Computed values

Q: What does vdW-DF-C09 give for Ni<sub>2</sub>PtW(100) surface [I-4m2] (5.5 Å thick film) (remark: doubtful: it includes the strain energy of another functional's geometry)?
A: The surface energy per unit area is 3.4 J m-2.